Simulation summary

[GFN1-xTB (tight binding)] delta-TiN, +0.75% strain applied along the [111] axis (remark: without LO-TO splitting): highest optical phonon frequency at Γ = 280 1/cm
[PET-OMat-S (machine-learned potential)] CrPt3Si4 (space group R3) (remark: without LO-TO splitting): highest optical phonon frequency at Γ = 354 1/cm
[DFT (PBEsol)] BAlN2 (space group P-4m2) (remark: without LO-TO splitting): highest optical phonon frequency at Γ = 938 1/cm
[DFT (PBE)] SrAuBi (space group P63/mmc), (10-10) biaxial strain, ε = +0.5% (remark: without LO-TO splitting): highest optical phonon frequency at Γ = 118 1/cm